Computed values

Crystal, Space group, Case, Theory, Remark, Static permittivity, experimental value
HgCaSrF6, Imm2, -, DFT-r2SCAN, -, 8.4, -
Rb2SCl6, Fm-3m, -0.5% [111] uniaxial strain, DFT-PBEsol, -, 8.4, -
Al3AgP2Te2, P-4m2, -, DFT-PBEsol, doubtful, 11.0, -
Li2H4O2BrI, Pmm2, -1% uniaxial strain along [001], r²SCAN+D3(BJ), -, 12.2, -
HfSr4Ge3O12, P-1, -, DFT-PBEsol, -, 25.4, -
OsSrCs2O6, Fm-3m, with the lattice vectors of Rb2SrOsO6, r²SCAN+D3(BJ), -, 12.0, -
Ba2CaS3, Immm, -, DFT-r2SCAN, -, 19.7, -
Ag2MgSiS4, I-42m, with the lattice vectors of MgAg2GeS4, DFT-PBEsol, -, 8.8, -
Mg3Te2S, Cc, "+1.5% biaxial strain in the (001) plane, other dimensions held", DFT-r2SCAN, -, 7.4, -
cubic diamond (C), -, "+2.4% [111] uniaxial strain, lateral dimensions fixed", r²SCAN+D4, -, 5.8, "unstrained C (diamond, Fd-3m): static permittivity = 5.5 (298 K)"
MgSiO3 post-perovskite, Cmcm, -1% uniaxial strain along [010], DFT-r2SCAN, -, 13.7, "unstrained MgSiO3 (enstatite, Pbca): static permittivity = 8.23 (natural mineral)"
RbCs3S2, P-4m2, -, DFT-PBEsol, -, 7.1, -